Relaxed structures from a DFT study of a recoiling P atom in GaP (F-43m); bonded to 4 Ga, 144-atom cell at 0 K, 68° from pointing at a bonded neighbour, on a line that passes 2.0 Å from the Ga atom 4.0 Å ahead

They can include metastable forms, forms that only their symmetry keeps from distorting, and reference structures, such as a clean host or a free molecule. Many lattices were held, and may come from another functional. Learned potentials proposed many of the starting structures, and made any amorphous part.

A supercell after a recoil (72 Ga and 72 P atoms), relaxed in r2SCAN:
144
Lattice="10.9336 -8.2002 -8.2002 10.9336 -8.2002 8.2002 -10.9336 -8.2002 8.2002" pbc="T T T"
P 9.656 -9.535 -6.736
Ga 8.245 -8.159 -5.419
Ga 11.036 -10.875 -5.307
P 6.872 -9.528 -4.06
P 9.596 -12.267 -4.049
P 15.137 -12.298 -4.005
P 12.516 -9.614 -3.873
Ga 5.433 -13.634 -2.688
Ga 10.961 -13.638 -2.69
Ga 8.236 -10.89 -2.682
Ga 5.519 -8.16 -2.701
Ga 14.07 -11.007 -2.3
P 4.207 -9.608 -1.361
P 4.087 -15.002 -1.316
P 9.579 -15.011 -1.343
P 15.028 -15 -1.343
P 6.878 -12.306 -1.347
P 12.328 -12.306 -1.311
P 9.617 -9.526 -1.335
P 6.872 -6.782 -1.334
P 4.184 -4.038 -1.346
Ga 5.509 -16.328 0.041
Ga 16.395 -16.35 0.02
Ga 2.714 -13.634 0.04
Ga 8.249 -13.636 0.042
Ga -0.015 -10.886 0.012
Ga 5.539 -10.95 0.028
Ga 11.018 -10.875 0.03
Ga 2.929 -8.261 0.043
Ga 8.246 -8.157 0.019
Ga 0.936 -5.462 0
Ga 5.524 -5.414 0.045
Ga 2.891 -2.61 0.031
Ga 0.037 -16.363 0.052
Ga 10.877 -16.394 0.068
Ga 13.615 -13.71 0.073
P 12.508 -9.461 1.208
P 1.371 -9.483 1.342
P 4.18 -17.674 1.449
P 15.017 -17.713 1.392
P 12.257 -15.056 1.432
P 1.379 -15.007 1.433
P 6.854 -14.967 1.423
P 17.829 -15.025 1.364
P -1.372 -12.252 1.379
P 14.998 -12.343 1.388
P 4.076 -12.24 1.369
P 9.621 -12.246 1.388
P 6.883 -9.542 1.378
P 4.183 -6.809 1.414
P 9.494 -17.715 1.477
P -1.699 -6.841 1.458
P 1.621 -3.948 1.524
Ga -2.846 -10.884 2.634
Ga 5.419 -13.614 2.732
Ga 16.477 -13.636 2.691
Ga 2.724 -10.851 2.739
Ga 13.677 -10.884 2.701
Ga -0.011 -8.104 2.692
Ga 5.512 -19.067 2.846
Ga 10.921 -19.073 2.794
Ga 16.361 -19.047 2.805
Ga 2.74 -16.373 2.834
Ga 13.657 -16.379 2.787
Ga -0.007 -13.614 2.758
Ga 10.927 -13.642 2.775
Ga 8.246 -10.897 2.751
Ga 5.529 -8.196 2.768
Ga 8.095 -16.361 2.896
Ga 2.873 -5.458 2.854
Ga -2.849 -5.348 2.864
P 15.149 -15.024 4.042
P 6.761 -12.203 4.049
P -1.441 -9.485 4.011
P 15.015 -20.455 4.141
P -1.321 -15.005 4.146
P 4.065 -14.936 4.142
P -4.077 -12.264 4.103
P 12.339 -12.281 4.119
P 1.333 -12.192 4.09
P 9.67 -9.579 4.116
P 4.097 -9.509 4.125
P 6.913 -6.855 4.119
P -4.169 -6.814 4.136
P 1.367 -6.786 4.102
P 9.547 -20.436 4.153
P 12.276 -17.703 4.182
P 9.538 -14.958 4.171
P 6.647 -17.636 4.348
Ga 8.026 -13.61 5.4
Ga 13.882 -13.584 5.356
Ga -0.058 -10.842 5.435
Ga 10.933 -21.826 5.482
Ga 8.143 -19.063 5.512
Ga 13.655 -19.097 5.51
Ga 0.086 -16.38 5.497
Ga -2.701 -13.62 5.487
Ga 2.688 -13.547 5.454
Ga 10.992 -10.962 5.547
Ga -5.419 -10.866 5.467
Ga 5.456 -10.87 5.503
Ga 2.716 -8.16 5.497
Ga 8.287 -8.199 5.481
Ga -2.741 -8.141 5.472
Ga 5.563 -5.504 5.492
Ga 10.909 -16.291 5.578
Ga 5.037 -16.271 5.865
P 12.719 -15.13 6.683
P 1.388 -14.939 6.838
P 9.611 -23.216 6.861
P 6.84 -20.498 6.867
P 12.289 -20.467 6.866
P 9.527 -17.701 6.899
P 6.75 -14.963 6.875
P -1.364 -12.229 6.854
P 4.088 -12.23 6.86
P 9.312 -12.215 6.861
P -4.077 -9.51 6.861
P 1.317 -9.518 6.852
P 6.849 -9.5 6.86
P 12.335 -9.549 6.894
P 9.765 -14.2 7.71
Ga 5.055 -19.243 7.86
Ga 3.097 -16.263 7.851
Ga 8.232 -21.84 8.208
Ga 7.956 -16.497 8.23
Ga 0.02 -13.606 8.222
Ga -2.734 -10.886 8.249
Ga 2.712 -10.876 8.217
Ga 5.47 -13.561 8.264
Ga 8.152 -10.796 8.34
P 6.525 -17.89 9.424
P -1.32 -15.002 9.595
P 4.103 -14.949 9.575
P -4.078 -12.244 9.637
P 1.353 -12.227 9.607
P 6.794 -12.188 9.65
Ga 0.131 -16.397 10.871
Ga 5.428 -16.382 10.895
Ga 2.725 -13.614 10.948
Ga -2.693 -13.635 10.967
P 4.097 -17.735 12.315
P 1.38 -14.997 12.318
Ga 2.741 -16.369 13.689

A supercell after a recoil (72 Ga and 72 P atoms), relaxed in r2SCAN:
144
Lattice="10.9336 -8.2002 -8.2002 10.9336 -8.2002 8.2002 -10.9336 -8.2002 8.2002" pbc="T T T"
P 9.562 -9.526 -6.836
Ga 10.908 -10.907 -5.483
Ga 8.246 -8.154 -5.421
P 12.253 -9.529 -4.178
P 9.621 -12.249 -4.032
P 6.891 -9.508 -4.033
Ga 13.877 -10.729 -2.957
Ga 16.421 -13.612 -2.702
Ga 11.07 -13.544 -2.675
Ga 8.254 -10.885 -2.669
Ga 5.51 -8.147 -2.695
Ga 5.504 -13.614 -2.648
P 12.507 -12.104 -1.415
P 4.124 -15.004 -1.315
P 15.086 -14.977 -1.307
P 9.677 -14.939 -1.315
P 6.884 -12.25 -1.3
P 4.146 -9.517 -1.318
P 9.633 -9.528 -1.308
P 6.894 -6.832 -1.315
P 4.138 -4.072 -1.322
Ga 5.5 -16.375 0.041
Ga 16.447 -16.356 0.048
Ga 2.755 -13.609 0.02
Ga 8.274 -13.609 0.048
Ga 13.746 -13.532 0.015
Ga 11.074 -10.863 0.013
Ga 2.761 -8.177 0.032
Ga 5.508 -5.468 0.011
Ga 0.032 -5.439 0.037
Ga 2.758 -2.704 0.036
Ga 11 -16.335 0.061
Ga 0.018 -10.888 0.055
Ga 5.503 -10.895 0.058
Ga 8.254 -8.188 0.069
P 1.344 -14.972 1.325
P 4.128 -17.748 1.394
P 9.605 -17.712 1.408
P 15.084 -17.72 1.426
P 6.878 -14.993 1.384
P 17.804 -14.983 1.419
P 12.366 -14.935 1.4
P -1.331 -12.261 1.433
P 4.131 -12.276 1.41
P 9.658 -12.235 1.394
P 15.132 -12.143 1.365
P 6.876 -9.552 1.439
P 1.402 -9.532 1.419
P 12.464 -9.479 1.36
P 4.142 -6.835 1.376
P 1.388 -4.073 1.392
P -1.264 -6.771 1.493
Ga 2.671 -16.343 2.667
Ga 2.758 -5.491 2.721
Ga 10.964 -19.076 2.776
Ga 16.439 -19.058 2.828
Ga 8.174 -16.393 2.767
Ga 13.709 -16.329 2.768
Ga 5.475 -13.692 2.763
Ga 0.048 -13.632 2.777
Ga 10.948 -13.636 2.791
Ga 16.452 -13.577 2.755
Ga 2.776 -10.902 2.776
Ga 8.246 -10.938 2.789
Ga 13.725 -10.879 2.785
Ga 0.077 -8.173 2.836
Ga 5.502 -8.168 2.783
Ga -2.678 -5.42 2.829
Ga -2.608 -10.939 2.918
P 4.144 -4.153 4.022
P 9.591 -20.437 4.144
P 6.793 -17.805 4.078
P 12.331 -17.701 4.137
P 4.067 -15.076 4.079
P 15.085 -14.965 4.126
P 12.331 -12.267 4.138
P 9.614 -9.546 4.129
P 6.868 -6.784 4.138
P 15.077 -20.41 4.214
P -1.305 -15.002 4.151
P 9.544 -15.04 4.154
P -4.044 -12.29 4.197
P 1.434 -12.278 4.15
P 6.828 -12.326 4.154
P -1.261 -9.532 4.228
P 4.138 -9.538 4.153
P -4.032 -6.772 4.212
P 1.435 -6.795 4.173
Ga 4.72 -17.15 5.053
Ga 10.932 -21.811 5.525
Ga 8.196 -19.073 5.498
Ga 13.689 -19.051 5.533
Ga 0.064 -16.388 5.5
Ga 10.945 -16.371 5.524
Ga 8.083 -13.785 5.528
Ga -2.669 -13.66 5.539
Ga 2.8 -13.671 5.501
Ga 13.703 -13.629 5.504
Ga 10.911 -10.959 5.51
Ga -5.41 -10.899 5.538
Ga 5.488 -10.92 5.52
Ga 2.797 -8.159 5.537
Ga 8.229 -8.165 5.483
Ga 0.106 -10.912 5.554
Ga -2.64 -8.135 5.555
P 9.552 -23.176 6.865
P 6.843 -20.417 6.882
P 12.317 -20.437 6.871
P 9.567 -17.717 6.904
P 1.456 -15.026 6.883
P 12.329 -15.002 6.866
P 9.497 -12.366 6.876
P -1.279 -12.288 6.884
P 4.154 -12.3 6.909
P 12.284 -9.569 6.874
P -4.032 -9.521 6.885
P 1.442 -9.526 6.918
P 6.856 -9.531 6.855
P 5.085 -16.787 7.239
P 6.692 -15.181 7.242
Ga 10.918 -24.561 8.2
Ga -2.653 -10.905 8.223
Ga 8.205 -10.899 8.223
Ga 8.21 -21.801 8.254
Ga 5.695 -18.916 8.313
Ga 2.956 -16.176 8.31
Ga 0.077 -13.658 8.261
Ga 2.796 -10.908 8.27
Ga 8.32 -16.391 8.436
Ga 5.48 -13.553 8.435
P -4.015 -12.323 9.528
P -1.305 -15.015 9.623
P 1.408 -12.257 9.639
P 6.901 -12.206 9.691
P 6.998 -17.73 9.839
P 4.137 -14.871 9.836
Ga -5.399 -11.007 10.867
Ga 0.089 -16.376 10.958
Ga -2.679 -13.634 10.973
Ga 5.527 -16.34 11.085
Ga 2.722 -13.552 11.116
P 4.137 -17.733 12.391
P 1.371 -14.995 12.394
Ga 2.74 -16.38 13.738
